First-principles data

- Ca12Al14O33 (space group I-4), electrons: HSE06+SOC thermoelectric power (TEP) at 300 K with doping of 1e+18 per cubic centimetre -411 uV/K, thermoelectric power (TEP) at 300 K with doping of 1e+19 per cubic centimetre -220 uV/K, thermoelectric power (TEP) at 300 K with doping of 1e+20 per cubic centimetre -71 uV/K
- CuAu-type CuInS₂, p-type conduction: HSE06+SOC thermoelectric power (TEP) at 300 K with doping of 1e+18 per cubic centimetre 584 uV/K, thermoelectric power (TEP) at 300 K with doping of 1e+19 per cubic centimetre 388 uV/K, thermoelectric power (TEP) at 300 K with doping of 1e+20 per cubic centimetre 205 uV/K, thermoelectric power (TEP) at 300 K with doping of 1e+21 per cubic centimetre 65 uV/K
- BaMg₂O₇Si₂ (space group C2/c), p-type conduction: HSE06+SOC (remark: The holes are so heavy that they may hop rather than move in bands, which the calculation assumes) thermoelectric power (TEP) at 300 K with doping of 1e+18 per cubic centimetre 722 uV/K, thermoelectric power (TEP) at 300 K with doping of 1e+19 per cubic centimetre 523 uV/K, thermoelectric power (TEP) at 300 K with doping of 1e+20 per cubic centimetre 325 uV/K, thermoelectric power (TEP) at 300 K with doping of 1e+21 per cubic centimetre 133 uV/K
- F₃La (space group Pmmn), p-type conduction: HSE06+SOC thermoelectric power (TEP) at 300 K with doping of 1e+18 per cubic centimetre 682 uV/K, thermoelectric power (TEP) at 300 K with doping of 1e+19 per cubic centimetre 484 uV/K, thermoelectric power (TEP) at 300 K with doping of 1e+20 per cubic centimetre 292 uV/K, thermoelectric power (TEP) at 300 K with doping of 1e+21 per cubic centimetre 136 uV/K
- Au₂BaS₄Sn (space group C222₁), CB electrons: HSE06+SOC thermoelectric power (TEP) at 300 K with doping of 1e+18 per cubic centimetre -374 uV/K, thermoelectric power (TEP) at 300 K with doping of 1e+19 per cubic centimetre -187 uV/K, thermoelectric power (TEP) at 300 K with doping of 1e+20 per cubic centimetre -56 uV/K, thermoelectric power (TEP) at 300 K with doping of 1e+21 per cubic centimetre -22 uV/K
- C₄H₅LiO₆ (space group P2₁), p-type conduction: HSE06+SOC (remark: The holes are so heavy that they may hop rather than move in bands, which the calculation assumes) thermoelectric power (TEP) at 300 K with doping of 1e+18 per cubic centimetre 793 uV/K, thermoelectric power (TEP) at 300 K with doping of 1e+19 per cubic centimetre 595 uV/K, thermoelectric power (TEP) at 300 K with doping of 1e+20 per cubic centimetre 396 uV/K, thermoelectric power (TEP) at 300 K with doping of 1e+21 per cubic centimetre 199 uV/K
- IrNdSi₃ (space group I4mm), CB electrons: r2SCAN+SOC (remark: The undoped crystal's own electrons and holes change the coefficient by 10 μV/K or more up to 10²¹ per cm³ at 300 K, up to 10²¹ at 600 K and up to 10²¹ at 900 K, and the second set's often at heavier doping and lower temperature too. Those values, of which some even have their sign reversed, hang on the overlap, and on giving electrons and holes the same relaxation time. In the DFT code and without spin-orbit coupling, HSE06 gives these bands no gap) thermoelectric power (TEP) at 300 K with doping of 1e+18 per cubic centimetre 2 uV/K, thermoelectric power (TEP) at 300 K with doping of 1e+19 per cubic centimetre 2 uV/K, thermoelectric power (TEP) at 300 K with doping of 1e+20 per cubic centimetre 1 uV/K, thermoelectric power (TEP) at 300 K with doping of 1e+21 per cubic centimetre 0 uV/K
- SrAgP (space group P63/mmc), electrons: r2SCAN+SOC (remark: The undoped crystal's own electrons and holes change the coefficient by 10 μV/K or more up to 10¹⁸ per cm³ at 600 K and up to 10¹⁹ at 900 K, and the second set's often at heavier doping and lower temperature too. Those values, of which some even have their sign reversed, hang on the gap, and on giving electrons and holes the same relaxation time. r2SCAN usually makes a gap too narrow. HSE06 gives these bands a gap of 0.89 eV) thermoelectric power (TEP) at 300 K with doping of 1e+18 per cubic centimetre -614 uV/K, thermoelectric power (TEP) at 300 K with doping of 1e+19 per cubic centimetre -420 uV/K, thermoelectric power (TEP) at 300 K with doping of 1e+20 per cubic centimetre -244 uV/K, thermoelectric power (TEP) at 300 K with doping of 1e+21 per cubic centimetre -100 uV/K
- double perovskite Ba₂CaO₆Te, p-type conduction: HSE06+SOC thermoelectric power (TEP) at 300 K with doping of 1e+18 per cubic centimetre 751 uV/K, thermoelectric power (TEP) at 300 K with doping of 1e+19 per cubic centimetre 553 uV/K, thermoelectric power (TEP) at 300 K with doping of 1e+20 per cubic centimetre 356 uV/K, thermoelectric power (TEP) at 300 K with doping of 1e+21 per cubic centimetre 169 uV/K
- Ag₆O₈SeSi (space group I4₁/amd), p-type conduction: HSE06+SOC thermoelectric power (TEP) at 300 K with doping of 1e+18 per cubic centimetre 519 uV/K, thermoelectric power (TEP) at 300 K with doping of 1e+19 per cubic centimetre 323 uV/K, thermoelectric power (TEP) at 300 K with doping of 1e+20 per cubic centimetre 143 uV/K, thermoelectric power (TEP) at 300 K with doping of 1e+21 per cubic centimetre 25 uV/K
- InBF4 (space group Pnma), holes: r2SCAN+SOC (remark: The holes are so heavy that they may hop rather than move in bands, which the calculation assumes) thermoelectric power (TEP) at 300 K with doping of 1e+18 per cubic centimetre 814 uV/K, thermoelectric power (TEP) at 300 K with doping of 1e+19 per cubic centimetre 616 uV/K, thermoelectric power (TEP) at 300 K with doping of 1e+20 per cubic centimetre 418 uV/K, thermoelectric power (TEP) at 300 K with doping of 1e+21 per cubic centimetre 223 uV/K
- inverse perovskite OSnSr₃, CB electrons: r2SCAN+SOC (remark: The undoped crystal's own electrons and holes change the coefficient by 10 μV/K or more up to 10¹⁹ per cm³ at 300 K, up to 10¹⁹ at 600 K and up to 10²⁰ at 900 K, and the second set's often at heavier doping and lower temperature too. Those values, of which some even have their sign reversed, hang on the gap, and on giving electrons and holes the same relaxation time. r2SCAN usually makes a gap too narrow. HSE06 gives these bands no gap) thermoelectric power (TEP) at 300 K with doping of 1e+18 per cubic centimetre -67 uV/K, thermoelectric power (TEP) at 300 K with doping of 1e+19 per cubic centimetre -120 uV/K, thermoelectric power (TEP) at 300 K with doping of 1e+20 per cubic centimetre -51 uV/K